| crystal | space group | functional | longitudinal speed of sound in a polycrystal [km/s] | transverse speed of sound in a polycrystal [km/s] | elastic Debye temperature [K] |
|---|---|---|---|---|---|
| Ti3Zn intermetallic | Pm-3n | HSE06 | 6.445 | 3.780 | 494.1 |